Simulation summary

In experiments on LiCdP (half-Heusler, F-43m), the band gap is 1.3 eV.
Task: estimate the HSE06 result for lithium cadmium phosphide (LiCdP) in Pnma, no. 62.
Answer: calculated bandgap 1.49 eV

Q: What does r2SCAN+U give for sodium vanadium oxide (NaV4O5) in P1, no. 1?
A: The magnetic moment per atom is 0.00 Bohr magnetons per atom.